DFT results

GGA-PBEsol run on tetragonal ordered GaP0.4As0.6 in I-4m2 finished: effective mass of electrons = 0.06 mₑ
GGA-PBEsol run on monoclinic Co3NiRu2 in Pm, under 1.5 GPa pressure finished: magnetic moment = 0.7 μB per atom
DFT-LDA run on tetragonal Cs2H4Ni in I4/mmm finished: calculated minimum direct energy gap = 1.303 eV
GGA-PBEsol run on SiP2O7 in P63/m, +2% biaxial strain in the (0001) plane, other dimensions held finished: lowest zone-center optical phonon frequency (negative if imaginary) = 89.93 1/cm, ε_∞ (isotropic average) = 2.592, long-wavelength index of refraction (isotropic average) = 1.610, optical anisotropy Δn (n_e − n_o) = -0.001
PBEsol+DMFT run on Fe2CoAlC in P4/mmm finished: maximum dynamically screened moment of a d shell in the paramagnetic state = 0.638 μB, largest instantaneous d-electron local moment = 1.816 μB, mass enhancement factor = 1.859
r²SCAN run on monoclinic ordered Cs2Cd0.5Zn0.5Ge in C2/m, -3% biaxial strain parallel to (001) finished: cell length a = 7.917 angstrom, unit-cell parameter b = 11.34 angstrom, unit cell dimension c = 6.960 angstrom, density ρ = 4.544 g/cm³, mean nearest-neighbour distance = 3.127 angstrom, d_min(Ge–first shell) = 2.400 angstrom
r²SCAN+D3(BJ) run on triclinic C6H18N8O6Te2 in P-1 (remark: doubtful: two programs disagree under rVV10) finished: cell length a = 7.073 angstrom, unit-cell parameter b = 7.160 angstrom
LMBJ run on monoclinic H7SrTa in P21/m finished: calculated band gap E_g = 3.1 eV
r²SCAN run on orthorhombic CCrN2Ti2 in Fmm2 finished: formation energy from the elements = -1.3 eV atom⁻¹
M06-SX run on hexagonal PbSe in P63mc finished: calculated minimum direct energy gap = 0.405 eV [expt.: PbSe (rocksalt, Fm-3m): smallest direct gap = 0.29 eV (300 K, direct)]
LAK run on tetragonal AuMo2 in I4/mmm, under 10 GPa pressure finished: N(E) within ~0.2 eV of E_F = 0.623 states/eV per atom, Fermi velocity averaged over the Fermi surface = 5.989 10⁵ m/s
PET-OMat-S (machine-learned potential) run on hexagonal CaSe in P63/mmc finished: elastic constant C44 = 29.85 GPa, Hill-averaged Poisson ratio = 0.235, longitudinal wave velocity of the polycrystalline aggregate = 4.823 km s⁻¹, transverse elastic wave velocity in the polycrystal = 2.838 km s⁻¹, θ_D from the mean sound velocity = 312.5 K